Calculated properties

Crystal; Case; Method; Remark; Result
BaZrO₃(100)/TeO₃(101̄1); -; r2SCAN+rVV10; -; "work of interfacial separation 1.24 J/m^2; minimum interfacial distance 1.88 Å; interface dipole -1.13 eV"
Sc in place of Ni at the interface of NiGe(101) on Ge(111); 1.79×10¹⁴ per cm²; r²SCAN; "another sort of site lies lower; a nearly equal site gives another shift; a lone dopant may differ; an idealized interface; this method failed its lab check"; "relative energy when substituting for Ge in the bulk-like region of Ge (main interface site = 0) 2.45 eV; energy change on moving from the main interface site to an interstitial site in the interface -0.21 eV; ΔE (substituting for Ni in NiGe atomic layer 2, relative to the main interface site) 0.00 eV; ΔE vs. main interface site (Ge site, 3rd atomic layer of NiGe) -0.35 eV; E_rel (Ni site, NiGe interior, main interface site = 0) 1.11 eV; E_rel (Ge site, NiGe interior, main interface site = 0) 0.57 eV"
InGaZnO₄(112̄0)/CaMg₂As₂(0001); -; r2SCAN+rVV10; -; "work of interfacial separation 1.78 J/m^2; minimum interfacial distance 1.96 Å; interface dipole 0.86 eV"
Ca₂N/HfSe₂ monolayer contact; -; r2SCAN+rVV10; -; "unrelaxed work of separation W_sep 1.749 J/m^2; interlayer distance 2.515 Å; work function Φ of the contact 3.574 eV; change in vacuum level upon adsorption of the 2D material 1.119 eV"
FePt(100)/BAsO₄(100); -; r2SCAN+rVV10; this method failed a lab check: work of separation; work of interfacial separation 1.72 J/m^2
CuPd(110)/O-terminated PtCoO₂(0001) (delafossite type) stack; -; r2SCAN+rVV10; -; "work of separation (WoS) 2.79 J/m^2; work of adhesion (lesser of the work of separation and twice the metal surface energy) 2.79 J/m^2; angle of contact 65 deg; interfacial distance 1.96 Å"
CdSnP₂(100)/FeAs₂(101); -; r2SCAN+rVV10; -; "work of interfacial separation 1.55 J/m^2; minimum interfacial distance 2.21 Å; interface dipole 0.05 eV"
In0.9375Al0.0625P/In0.8125Al0.1875P on InP(001); -; HSE06 + SOC; -; "conduction band lineup (In₀.₈₁₂₅Al₀.₁₈₇₅P measured from In₀.₉₃₇₅Al₀.₀₆₂₅P) 0.168 eV; valence band lineup (In₀.₉₃₇₅Al₀.₀₆₂₅P measured from In₀.₈₁₂₅Al₀.₁₈₇₅P) 0.024 eV; calculated band gap Eg of In₀.₉₃₇₅Al₀.₀₆₂₅P 1.483 eV; calculated band gap Eg of In₀.₈₁₂₅Al₀.₁₈₇₅P 1.676 eV"
R-3m AgInO2(11-20) on P21/c Ba2Bi2O5(011); -; r2SCAN+rVV10 with HSE06 band edges; -; "valence band lineup (AgInO₂ measured from Ba₂Bi₂O₅) 0.44 eV; conduction band lineup (AgInO₂ measured from Ba₂Bi₂O₅) -0.67 eV"
Tl(0001)/HfN(110) (rock salt type) stack; -; r2SCAN+rVV10; -; "work of separation (WoS) 1.81 J/m^2; work of adhesion (lesser of the work of separation and twice the metal surface energy) 0.94 J/m^2; angle of contact 0 deg; interfacial distance 2.53 Å"
LiF(100)/TiP₂S₆(100); -; r2SCAN+rVV10; -; "work of interfacial separation 0.10 J/m^2; minimum interfacial distance 2.68 Å; interface dipole -0.05 eV"
Nb₃Ti/Al₂O₃ interface; -; r2SCAN with HSE06 band edges; "a learned potential made the glass; doubtful"; hole barrier height 4.553 eV